Simulation summary

Q: What does vdW-DF3-opt2 give for Al2HgCu2S5 [Cc, no. 9] (remark: doubtful: it includes the strain energy of another functional's geometry)?
A: The energy relative to the Cm order with 68% unlike pairs is 27.08 meV/atom.